Simulation summary

crystal & case & method & remark & atoms-in-molecules (AIM) charge on C in the ground state [e] & net Bader charge of the core-ionized carbon atom, core-hole charge included [e] & extra electrons in the adsorbate's Bader volumes with the core hole relative to the ground state (overestimate of charge transfer) & max–min spread in initial-state C 1s chemical shifts among like atoms [eV] \\
\hline
hydroxylated monoclinic HfO$_2$($\bar{1}$11) surface (2.3 terminal OH/nm², 2.3 bridging OH/nm²) & C atom (in C4H10Al; bonded to 3 H and C; one of 2 alike) of the adsorbed product of the step O-H* + AlEt3 → O-AlEt2* + C2H6, coverage 0.76 per nm² & r2SCAN on r2SCAN+rVV10 geometries & the product may have lower forms & 0.02 & -1.06 & 0.08 & 0.34 \\